According to DD-RSH-CAM, a substitutional niobium impurity at the silicon site in beta-Si3N4 (remark: a further charge may be stable; this method missed its lab check) has a maximum stable charge state of 1 e.
At the DFT-HSE06 level, a boron interstitial in orthorhombic Sb2Se3 (remark: a lower state may be missing; this method missed its lab check) shows a maximum stable charge state of 3 e and a minimum stable charge state of -1 e.
At the r2SCAN+rVV10 with HSE06 band edges level, a carbon interstitial in Bi3SbTe6 (R-3m) (alloy with ordered site occupancies) (remark: a lower state may be missing; a charge may not be stable; a further charge may be stable; this method missed its lab check) shows a maximum stable charge state of 4 e.
According to DFT-HSE06, a substitutional tellurium impurity at the sulfur site in cubic CdS (F-43m) (remark: a charge may not be stable; a further charge may be stable) has a maximum stable charge state of 2 e and a minimum stable charge state of 0.00 e.
According to r2SCAN with HSE06 band edges, a substitutional chlorine impurity at the oxygen site in C-type La2O3 (remark: a further charge may be stable; this method missed its lab check) has a maximum stable charge state of 1 e and a minimum stable charge state of 0.00 e.
According to r2SCAN with HSE06 band edges, a substitutional gold impurity at the zinc site in ordered ZnSe0.25S0.75 (P-43m) (alloy with ordered site occupancies) (remark: this method missed its lab check) has a maximum stable charge state of 1 e and a minimum stable charge state of -1 e.
At the DD-RSH-CAM level, a chlorine interstitial in ordered Mg0.5Zn0.5Se (P-4m2) (alloy with ordered site occupancies) (remark: a lower state may be missing; a charge may not be stable; a further charge may be stable; the guest may have taken a host atom's site; this method missed its lab check) shows a maximum stable charge state of 2 e.
At the DD-RSH-CAM level, a substitutional gallium impurity at the cadmium site in ordered Mg0.75Cd0.25Te (P-43m) (alloy with ordered site occupancies) (remark: this method missed its lab check) shows a maximum stable charge state of 1 e and a minimum stable charge state of -1 e.
At the DD-RSH-CAM level, a substitutional gold impurity at the barium site in tetragonal TiBaO3 (P4mm) (remark: the perfect host is probably unstable at 0 K; a further charge may be stable; this method missed its lab check) shows a maximum stable charge state of 1 e and a minimum stable charge state of -1 e.
According to r2SCAN with HSE06 band edges, a substitutional barium impurity at the aluminum site in ordered In0.25Al0.75As (P-43m) (alloy with ordered site occupancies) (remark: a further charge may be stable; this method missed its lab check) has a maximum stable charge state of 0.00 e and a minimum stable charge state of -1 e.
According to DD-RSH-CAM, interstitial Ni in GaAlSb2 (P-4m2) (an ordered alloy) (remark: a lower state may be missing; this method missed its lab check) has a maximum stable charge state of 1 e and a minimum stable charge state of 0.00 e.
At the DFT-HSE06 level, a magnesium interstitial in α-Bi2Se3 (remark: a further charge may be stable; a lower state may be missing; this method missed its lab check) shows a maximum stable charge state of 2 e and a minimum stable charge state of 0.00 e.